Simulation summary

CoIn₂Ni (space group P4/mmm, #123), -1.6% biaxial strain in the (001) plane by PBEsol -> lattice parameter along the a axis 3.059 angstrom, lattice constant c 6.275 angstrom, theoretical density 9.819 g cm⁻³, average nearest-neighbor distance ⟨d_NN⟩ 2.668 angstrom, min. In–1NN distance 2.665 angstrom, largest In–ligand distance in the first coordination shell 2.679 angstrom